First-principles data

We ran PBEsol on HSE06 geometries on the aluminum–zirconium complex (Al_Hf–Zr_Hf) in m-hafnium oxide (charge 0, spin 1/2, about C1 symmetry, nucleus: O with 1 Al at 1.85 Å and 2 Hf at 2.04 to 2.13 Å, 2.65 Å from the atom with the most spin) (remark: a lower, rearranged state exists) and found that its isotropic part of the ¹⁷O hyperfine tensor is -6.69 MHz, its ¹⁷O anisotropic HFCC A_aniso (A∥ = A_iso + 2A_aniso) is -12.5 MHz, its nuclear quadrupole coupling constant of ¹⁷O is -0.87 MHz and its ∫(ρ↑ − ρ↓) dV over the atom's Voronoi cell is 0.080 electrons.
When a rhodium-on-aluminum substitution (Rh_Al) in α-alumina (charge -3, spin 1/2, about C1 symmetry, nucleus: O with 4 Al at 1.85 to 2.00 Å, 2.97 Å from the atom with the most spin) is calculated with PBEsol on HSE06 geometries (remark: this charge is never the stable one), the isotropic part of the ¹⁷O hyperfine tensor is -18.6 MHz, the ¹⁷O anisotropic HFCC A_aniso (A∥ = A_iso + 2A_aniso) is -2.62 MHz, the nuclear quadrupole coupling constant of ¹⁷O is 2.07 MHz and the ∫(ρ↑ − ρ↓) dV over the atom's Voronoi cell is 0.026 electrons.